Sr2BeAs2 (space group Ibam) | DFT-r2SCAN | electronic permittivity by r2SCAN 8.24
trigonal Fe2Ga(01-11) slab (space group No. 164) | RPBE | adsorption energy of whole H2 in RPBE -0.12 eV
rhombohedral GeIr4Te7 (space group No. 146) | DFT-r2SCAN | formation energy -0.31 eV per atom
tetragonal WGa (space group No. 129) | DFT-r2SCAN | net magnetic moment 0.00 μB per atom